First-principles data

With PBEsol, at 300 K with vibrations, we obtain for anti-Th3P4-type La4Bi3 a vibrationally corrected PBEsol equilibrium volume at 300 K of 33.27 Å3/atom. With DFT-r2SCAN, we obtain for the (0001) surface of Sc3Mg2Pd3 (space group P63/mcm) an E_surf of 1.17 J m⁻². Calculations on the (110) surface of HfO2 (space group Pbcn) with DFT-r2SCAN yield an E_surf of 1.56 J m⁻². Calculations on the (311) TiCu5 surface (space group F-43m) with DFT-r2SCAN yield an E_surf of 1.76 J m⁻².